| Crystal | System | Method | Remark | Infrared band strength per cell for out-of-plane polarisation [km/mol] |
|---|---|---|---|---|
| hydroxylated α-cristobalite SiO2(101) (single silanols, 4.9 OH/nm²) | band of the antisymmetric Si-C stretch of CH3 bonded to Si (mixed with the rock of CH3 bonded to Si; skeletal bend at Si bonded to two C and two O; one mode per cell) at the reacting site after the step O-H* + SiMe3(OMe) → O-SiMe2(OMe)* + CH4, simulation cell of 1.6 nm² | rev-vdW-DF2 | not checked against measurements; the product may have lower forms | 5.4 |
| Si(100)-(2×1):H with one H bonded to each Si of every dimer | band of the antisymmetric C-H stretch of CH2 bonded to C and Si (mixed with the antisymmetric C-H stretch of CH2 bonded to two C; one mode per cell) at the reacting site after the step Si-H* + Si(nPr)(OMe)3 → Si-Si(nPr)(OMe)2* + MeOH, simulation cell of 1.2 nm² | DFT-PBEsol | not checked against measurements; the product may have lower forms | 2.9 |
| Ge(100)-(2×1), with one SH and one H on each dimer, and every SH on the same side of the row | band of the S-H stretch of weakly hydrogen-bonded SH bonded to Ge (the lower in wavenumber of 2 such; one mode per cell) at the reacting site after the step S-H* + Hf(NMe2)4 → S-Hf(NMe2)3* + HNMe2, 1.3 nm² cell | r2SCAN+rVV10 | not checked against measurements; the product may have lower forms | 3.3 |